Computed values

Q: What does WC give for AuGdMg2 [#139]?
A: The density of states within about 0.4 eV of the Fermi level is 1.280 states/eV per atom and the largest spin moment on one atom is 7.091 μB.

Task: estimate the HSE06 result for CrCs2ClBr5 [#107] (+1.2% equibiaxial strain in (001)).
Answer: calculated band gap 0.00 eV

Q: What does WC give for InGa6P4Sb3 [Cm] (+1.5% uniaxial strain along [010])?
A: The onset of strong absorption (10 per μm) is 1.603 eV, the reflectance at 589 nm is 43.41 %, the refractive index at 589 nm is 4.437, the extinction coefficient at 589 nm is 1.341, the refractive index at 193 nm is 0.867 and the extinction coefficient at 193 nm is 2.430.

Task: estimate the r²SCAN result for PbAgCs2Br5Cl [#107].
Answer: energy of formation -1.43 eV/atom

Task: estimate the PET-OMat-S (machine-learned potential) result for AlNi12Si3 [#123] (uniaxial [001] strain of +4.5%).
Answer: volume 11.0 Å³/atom

Task: estimate the AM05 result for Al2In3P3Sb2 [#44] (using the In3Al2As3Sb2 cell parameters) (remark: doubtful: the gap is so narrow that the bands may be crossed or inverted).
Answer: calculated smallest direct gap 0.105 eV

Q: What does TPSS give for Hf3MgN [#221]?
A: The density of states within about 0.2 eV of the Fermi level is 0.561 states/eV per atom.

Q: What does EAM (force field) give for Ni6Pt6PdCo [#8]?
A: The volume is 12.9 Å³/atom.

Task: estimate the GGA-PBEsol result for ordered Sn0.1Ge0.3Si0.6 [#44] (applied [001]–[010] shear of +2.25%).
Answer: energy relative to the unstrained cell 2.114 meV/atom and shear stress 1.369 GPa

Task: estimate the r²SCAN result for Ga3B3As4Bi2 [#156] (uniaxial [11-20] strain of +1.5%) (remark: doubtful: the result may have an error that comes from the set-up or the analysis).
Answer: longest distance from Ga to its first shell of neighbours 2.455 Å

Q: What does LDA give for TiO [P-62m] (+1.5% biaxial strain in the (0001) plane, other dimensions held) (remark: doubtful: the average over energy may be far from the value at the Fermi level itself, and can even change the other way)?
A: The density of states within about 0.2 eV of the Fermi level is 0.175 states/eV per atom.

Q: What does PBEsol+DMFT give for Sn2Fe [#69]?
A: The largest lasting moment of a d shell in the paramagnet is 1.180 μB, the largest instantaneous moment of a d shell is 2.004 μB and the mass enhancement of the quasiparticles is 3.139.